First-principles data

MgCu2-type YPt₂, at the r2SCAN equilibrium geometry; LAK + Boltzmann transport with a constant relaxation time (remark: the same calculation in r2SCAN missed its lab check on Hall coefficients for a constant mean free path); ordinary low-field Hall coefficient RH at 295 K (negative for electrons): 7.78 ×10⁻¹⁰ m³/C